Calculations on Si(111), with one H on each top Si atom, after replacing 0.9 H per nm² by I (1.15 nm² cell) with r2SCAN+rVV10 (remark: this method missed its lab check on level shifts) yield a shift of the vacuum level from the unmodified surface, relative to the potential deep in the slab of 0.17 eV.
With r2SCAN+rVV10, we obtain for a free-standing (-101) film of 5 cation layers cut from monoclinic (P21/c) HfO2 (bare) (remark: not checked against measurements; the k-mesh can miss a band edge) an electron affinity E_vac − EC (bulk EC, avg. of both faces) of 2.58 eV.
Calculations on a substitutional fluorine impurity (F_O) in low-density (5.24 g cm⁻³) amorphous InGaZnO₄ (oxygen position formerly bound to one zinc (2.00 Å) and two indium atoms (2.04, 2.05 Å)) with HSE (remark: a learned potential made the glass; not checked against measurements; one site in one model) yield a reaction energy for filling the oxygen vacancy with ½F₂ (charge state 0 → +1, Fermi level at the CBM, negative if favorable) of -3.78 eV and a reaction energy for filling the oxygen vacancy with ½F₂ (charge state +2 → +1, Fermi level at the CBM, negative if favorable) of -4.04 eV.
With HSE, we obtain for interstitial hydrogen in amorphous indium gallium zinc oxide (In:Ga:Zn = 1:3:2) (over 32 sampled electron-trap-capable sites, EC − EF = 0 eV) (remark: a learned potential made the glass) a percentage of sites favoring the +1 charge state energetically of 100 %.
Calculations on one Hf solute atom at a top-plane substitutional site of the Ru(101̄5) stepped surface with rev-vdW-DF2 yield a Hf z-coordinate relative to the top atoms of the clean slab (positive towards vacuum) of 0.19 Å, a shift of Hf from its lattice site of 0.24 Å, a r(Hf–nearest Ru) of 2.68 Å, a Hf Bader charge of 1.25 e and a maximum displacement of the host atoms of 0.07 Å.
With transition-state theory on PBE0-D3(BJ) on r2SCAN+rVV10 geometries, we obtain for one Kr atom in OSG network (SiCOH) of composition Si₃₀C₁₀O₅₅H₃₀ with a third as many CH3 groups as silicon atoms (remark: not checked against measurements; the glass is a bond-switching model; uncertain by an order of magnitude or more; a real film may be far more permeable) a log10 of the permeability coefficient in mol/(m·s·Pa) at infinite dilution and 25 °C, median over 5 simulation cells of -26.0, a log10 of the permeability coefficient in mol/(m·s·Pa) at infinite dilution and 200 °C, median over 5 simulation cells of -21.5 and a log10 of the permeability coefficient in mol/(m·s·Pa) at infinite dilution and 400 °C, median over 5 simulation cells of -19.2.
Calculations on the reaction C (adatom) + Ge (top layer) → C (top layer) + Ge (adatom) (an adatom's exchange into the top layer) on clean Si(001)-2×1, with its top layer of Ge (2.36 nm² cell) with rev-vdW-DF2//r2SCAN+rVV10 (remark: not checked against measurements) yield a forward reaction barrier, Ea,fwd of 0.84 eV and an activation energy of the reverse reaction of 2.06 eV.
With optB88-vdW//rev-vdW-DF2, we obtain for the reaction Nb(CH3O)5(g) + 2 SiH3CH3(g) → NbSi2(s) + 5 HCHO(g) + 9/2 H2(g) + 2 CH4(g) (remark: this method missed its lab check, putting depositions too far uphill) an E_elec(products) − E_elec(reactants) of 7.19 eV, a reaction free energy at 200 °C with each gas at 1 bar of 1.17 eV, a reaction free energy at 300 °C with each gas at 1 bar of 0.12 eV and a reaction free energy at 400 °C with each gas at 1 bar of -0.93 eV.
With HSE06-D3(BJ)//r2SCAN+rVV10, we obtain for trimethylaluminium adsorbed on a full inhibitor layer of acetic acid (bound by AcOH + OH* → C2H3O2* + H2O; 3.4 per nm²), less one molecule per cell, on amorphous SiO₂ surface bearing 4.1 OH groups per nm² (lateral cell area: 1.45 nm²) (remark: not checked against measurements; one patch of a glass that a learned potential made; the slab has a lower form) a molecular adsorption energy, E(surface + molecule) − E(surface) − E(molecule) of -1.06 eV.
With ωB97M-V//ωB97X-D3(BJ), we obtain for an intermediate in the gas-phase ligand-exchange reaction RuCl₂(CO)₃ + BH₃ → RuHCl(CO)₃ + BH₂Cl (in the singlet state, with the new bonds and those yet to be cleaved) (remark: not checked against measurements) an enthalpy minus the summed enthalpies of the isolated reactants, all at 298 K of -177.0 kJ/mol.
With optB86b-vdW on r2SCAN geometries, we obtain for Co diffusing by the vacancy mechanism in NiSi (nickel monosilicide) (space group Pnma) (substitutional on the Ni site, paired with a Ni vacancy, b < a < c setting) (remark: not checked against measurements; activation energies built on it missed their lab check) a diffusion barrier along [010] of 2.56 eV, an upper-bound activation energy for migration in three dimensions of 2.90 eV and a highest saddle-point energy for solute jumps, relative to the most stable solute–vacancy pair of 2.56 eV.
Calculations on one adsorbed molybdenum atom at a step with a triangular microfacet (B type) on the (111) surface of platinum with transition-state theory on PBEsol (remark: the same calculation in r2SCAN+rVV10 missed its lab check on barriers; the adatom is metastable, as it's lower once it enters or rearranges the surface) yield a hop frequency per pathway for crossing the descending step at 25 °C of 0.00018 s⁻¹, a hop frequency per pathway for crossing the descending step at 100 °C of 0.38 s⁻¹, a hop frequency per pathway for crossing the descending step at 250 °C of 2300 s⁻¹ and a hop frequency per pathway for crossing the descending step at 400 °C of 290000 s⁻¹.
Calculations on a top Al atom (originally bonded to 3 F and 3 O) carrying 1 C2H5 (the surface has 1 F fewer) on fluorinated α-Al2O3(0001), with 10.2 F per nm² (in a rebuilt form of the surface, 1.37 nm² cell) with r2SCAN+rVV10 (remark: a state may be metastable; the starting site has a lower form; the surface has many rebuilt forms, and lower ones may exist) yield an Al Bader charge of 2.48 e, a total ligand charge by Bader partitioning of -0.67 e, an outward movement of the Al atom of 0.01 Å, a shortest bond length between the Al atom and the surface of 1.82 Å and a remaining surface coordination of the Al atom, ligands excluded of 4.
Calculations on Zr on Ti's site in C54 TiSi2 (space group Fddd) with GGA-PBEsol (remark: not checked against measurements) yield a V_rel of 7.7 Å3, a rate of change of formation energy with (001) in-plane biaxial tensile strain of -118 meV/% and a formation energy change per unit tensile strain under [100] uniaxial stress of -57 meV/%.
Calculations on CH₃OH* → CH₂OH* + H* on ethylbenzene-precovered Mo(110) (1.7 molecules/nm²) (1.75 nm² cell, PhEt: ethylbenzene) with harmonic transition-state theory on RPBE//rev-vdW-DF2 (remark: the search may have missed a lower arrangement of the layer; any barrier to entering the layer is left out) yield a log10 of the reactive sticking probability at 300 °C, assuming no blocking by the layer of -12.1.
With GGA-PBEsol, we obtain for diffusion of the pair of substitutional S and a vacancy on Al sites along the Σ3 (111)[1-10] symmetric tilt grain boundary in CsCl-type IrAl (remark: not checked against measurements) a diffusion barrier along [11̄0] of 1.16 eV, a diffusion barrier along [112̄] of 1.16 eV, a migration barrier along the easiest direction, referenced to bulk of -0.98 eV and a migration barrier in the easiest direction minus the bulk's, plus the segregation energy of -0.78 eV.